Within DFT-r2SCAN, Th3IrIn5 (P-62m) is found to have a net magnetic moment of 0.00 μB/atom.
Within HSEsol, TlAu8In7Se16 (P-4) is found to have a calculated band gap with spin-orbit coupling of 2.00 eV, a density of 7.09 g/cm³ and an energy above competing phases of 12 meV/atom.
Within DFT-r2SCAN, Ac2Si2S7 (P21/c) is found to have a shear modulus of 18 GPa and a Young's modulus of 47 GPa.
Within DFT-r2SCAN, Fe5CoGa2 (Pbam) is found to have an energy of the cheapest swap of two unlike atoms of 0.06 eV.
Within DFT-r2SCAN, a (001) slab of RbW2O6 (Pmma) is found to have a surface energy of 0.82 J/m2.
Within DFT-r2SCAN, Ba2BiZnO6 (Fm-3m) is found to have a bulk modulus of 109 GPa.
Within HSE06, on the structure from r2SCAN+rVV10, ordered Cs0.125K0.875Si (Pa-3) is found to have an electronic permittivity in HSE06 of 5.23.
A (010) slab of Na2Sr5Ca4Sn3O4 (Cmmm) was studied in r2SCAN+rVV10, where its surface energy equals 0.96 J/m2.